Simulation summary

formula & case & method & remark & weakening of adsorption relative to the clean surface (positive if weaker) [eV] \\
\hline
MoO2Br2 adsorbed on C2H5-precovered Mo(110) with 3.6 C2H5 per nm² & surface cell area 1.12 nm² & RPBE//rev-vdW-DF2 & the same calculation in rev-vdW-DF2 missed its lab check on clean surfaces; the layer rearranges into a higher form than its reference, and a lower one may exist; it may split as it lands & 1.25 \\
Ru(dmbd)(CO)3 adsorbed on Ru(0001) precovered with 7.5 H per nm² & 1.59 nm² cell, dmbd: 2,3-dimethylbutadiene & optB88-vdW//rev-vdW-DF2 & the same calculation in rev-vdW-DF2 missed its lab check on clean surfaces; a ligand is bound by another atom than usual; an adsorbed state may be short-lived & 0.25 \\